- Mg6IrIn2 (P-62m): r2SCAN meta-GGA EFG V_zz (Ir) 4.16 ×10²¹ V/m², Ir quadrupolar asymmetry parameter η_Q 0.00, magnitude of e²qQ/h at the Ir site 82.0 MHz, highest pure quadrupole resonance frequency of iridium 41.0 MHz
- K3AuS2 (R-3c): r2SCAN+rVV10 EFG V_zz (Au) -61.3 ×10²¹ V/m², Au quadrupolar asymmetry parameter η_Q 0.00